Calculated properties

crystal, symmetry, case, method, remark, result
"Si-site C at the commensurate tetragonal WSi₂(110)/TiN(111) heterointerface, N-terminated on the TiN side", -, "A = 0.71 nm² per solute, coincidence lattice of 4:9 surface meshes, azimuthal rotation 0.2°, TiN strained by 1.2% and 0.4%", DFT (PBEsol), "not checked against measurements; an idealized interface, with no sites tried inside the TiN", "E_seg at the most stable segregation site, relative to a substitutional site in bulk WSi₂ (negative if bound) -2.64 eV"
amorphous In-Zn oxide (In:Zn = 5:1), -, "O atom (bonded to 3 In at 2.04 to 2.12 Å), defect-free, quenched sample 3", DFT (r2SCAN), such values missed their lab check; a learned potential made the glass, electric quadrupole coupling constant C_Q of the O-17 nucleus 4.70 MHz; ηQ 0.44
"short-circuited metal-insulator-metal stack (metal: Nb(111), insulator: wurtzite Al₀.₆₇Sc₀.₃₃N(0001))", -, "8 cation layers, cation-ordered alloy with the minority species in zigzag chains, body-centered cubic Nb strained into lattice match with the film, sharp-interface monodomain model", LDA on r2SCAN+rVV10 geometries, the same calculation in HSE06 missed its lab check; the electrode is strained by up to 5.3%, Φn (P pointing away from the interface) 0.84 eV; electron Schottky barrier height with polarization pointing toward the interface 0.61 eV; φBp at the interface where P points from the electrode into the film 1.91 eV; φBp at the interface where P points from the film into the electrode 2.14 eV
zinc-blende InP, F-43m, "Na on In's site, net spin 1 μB at charge -1 and 0 μB at charge -2", HISS, "such barriers missed their lab check, and real ones can be far lower", classical electron capture barrier at charge -1 from the configuration coordinate diagram 0.42 eV
alpha-quartz silicon dioxide, P3₂21, "Naᵢ-Al_Si associate, charge 0, atom: Na with 6 O at 2.16 to 2.65 Å, part of the defect", DFT (r2SCAN), -, net Bader charge on Na in the ground state 0.87 e
Co, P63/mmc, "free-standing 2.98 nm thick (10-10) film, 28 atomic layers, both faces Co-terminated and cut 0.71 Å above the next layer, 300 K, current along [0001]", DFT (PBEsol), not checked against measurements; a lower magnetic state may have been missed, conductance per unit width in the ballistic limit (Fermi energy shifted by -0.2 eV) 40.4 G₀/nm; conductance per unit width in the ballistic limit (Fermi energy shifted by -0.1 eV) 41.0 G₀/nm; conductance per unit width in the ballistic limit (Fermi energy shifted by +0.1 eV) 43.4 G₀/nm; conductance per unit width in the ballistic limit (Fermi energy shifted by +0.2 eV) 44.1 G₀/nm
"scission of the Zn-O bond of Zn(OH)(H₂O)₂-OGa(OH)₂(H₂O) by oxalic acid in aqueous medium, with Zn(OH)(H₂O)₂-OGa(OH)₂(H₂O) a cluster model of an oxide of In, Ga, Zn or Sn such as IGZO or ITO", -, "extra explicit waters: 3, etchant: 1 M, path: new group binds to the metal first", ωB97M-V/SMD//B3LYP-D4, "this method missed its lab check; the change with temperature is unreliable; the metal has fewer neighbors than in many solids, so may react far more easily than its film; the metal may hold too few waters; ωB97M-V's barriers on metals are below measured ones; forms with a further bridge, which can be much lower, were left out", "overall free-energy barrier ΔG‡ (80 °C, largest climb from the reactants or any earlier minimum) 32.7 kJ mol⁻¹; log10(k_Eyring/s⁻¹) per bond at 80 °C with 1 mol/L etchant 8.0"
single C atom on a pristine freestanding 1H-WS₂ monolayer, -, placed at its deepest site, r2SCAN+rVV10, a lower state that displaces an atom of the sheet isn't counted, vertical distance from the central plane of the sheet 0.00 angstrom; net Bader charge of carbon -0.72 e; PAW-sphere magnetic moment of C 0.00 μB; d_min(guest C–sheet W) 2.02 angstrom; maximum displacement of the membrane atoms 0.19 angstrom; M_tot (spin) 0.00 μB
CH₃CHCH₂(ads) on Mo₅Si₃(110) with Si termination, -, -, detailed balance with unit sticking on r2SCAN+rVV10//rev-vdW-DF2, the same calculation in rev-vdW-DF2 missed its lab check on binding energies, log10(k_des/s⁻¹) at 200 °C 1.9; log10(k_des/s⁻¹) at 300 °C 4.6; log10(k_des/s⁻¹) at 400 °C 6.5
Ga₂O₃ (amorphous), -, "O atom (of a hydroxyl; neighbours Ga at 1.85 Å (which has 5 O), Ga at 2.01 Å (6 O); H at 1.003 Å; 1.0 Å from the defect) at interstitial H (charge -1; as a hydroxyl; nearest metals Ga at 2.4 Å, Ga at 2.5 Å, Ga at 2.7 Å, Ga at 3.3 Å and Ga at 3.3 Å)", HSE06 ΔSCF on r2SCAN geometries, "a learned potential made the glass; metals trap two of the electrons; includes a lasting rearrangement of the glass; without the cell's charged background, about 0.2 eV higher per unit of positive charge", O 1s XPS binding energy shift vs. the mean over O atoms in the defect-free film 0.38 eV
the reaction TaCl5* → TaCl4* + Cl* on Si-terminated TaSi2(10-12) precovered with 7.9 Cl per nm², -, 1.53 nm² cell, optB88-vdW//rev-vdW-DF2, "the same calculation in rev-vdW-DF2 missed its lab check on clean surfaces' barriers; the layer has a lower arrangement that the search missed; the saddle has no imaginary mode on a rigid slab; the surface itself rearranges; counts from the reactant's rearranged layer; the top may be too high, as its layer is in a higher form than the reactant's; may include a further rebuilding of the surface; it binds differently on the clean surface", "transition-state destabilization relative to the clean surface, both energies referenced to the gas (positive = less stable) 2.63 eV"
"Hf₀.₅Zr₀.₅O₂:Sr (Pca2₁, 3.12% cation-site substitution, 1.56% of O sites vacant for charge balance)", -, "uniform switching through the tetragonal structure, (001) film, ε_biax = 0%, one quasirandom Zr₁₆Hf₁₅SrO₆₃ cell", DFT-LDA, not checked against measurements, "transition-state energy for polarization switching, relative to the initial polar state 52.3 meV per formula unit; energy difference between the reversed and initial states at fixed dopant positions 27.1 meV per formula unit; Ps = ΔP/2 along the c axis 50.9 μC/cm²"
amorphous In-Ga oxide (In:Ga = 1:5), -, "Ga atom (bonded to 4 O; 2.88 Å from the defect) at interstitial H (charge -1; as H on metal; nearest metals Ga at 1.5 Å, Ga at 2.7 Å, Ga at 2.9 Å, In at 3.2 Å and Ga at 3.3 Å)", DFT (r2SCAN), such values missed their lab check; a learned potential made the glass; usually not the lowest form at this charge; includes a lasting rearrangement of the glass, C_Q(⁷¹Ga) -16.4 MHz; ηQ 0.39
hexagonal gallium(III) nitride, -, "Sn_Ga-Li_Ga associate, charge 0, spin 1/2, about C1 symmetry, nucleus: Ga with 4 N at 1.94 to 1.95 Å, 3.51 Å from the atom with the most spin", PBEsol on HSE06 geometries, the isotropic part lacks core polarization, gallium-69 contact hyperfine constant -13.9 MHz; ⁶⁹Ga anisotropic hyperfine parameter b (A∥ = a + 2b) 0.49 MHz
interstitially incorporated Ni in amorphous GeS₂, -, "charge q = +1, EF − E_VBM = Eg/2, mean of the per-cell minimum-energy sites", HSE06 on r2SCAN geometries, not checked against measurements; a learned potential made the glass; the guest binds to a flaw of the glass in some cells, incorporation energy relative to an isolated Ni atom -3.35 eV
Cd-site-doped CdTe (F-43m) with 4.5×10²⁰ Al atoms per cm³ (3.12% of that sublattice), -, "ordered neutral dopants, r2SCAN+rVV10 lattice parameters of the pristine host, spin-orbit coupling neglected", HSE06 on r2SCAN geometries, not checked against measurements, "EF − EC (rigid-band approximation, undoped host at the same electron concentration) 1.035 eV; Fermi-level density of states N(EF) for the same number of electrons in rigid host bands 1.6e+21 per eV per cm³"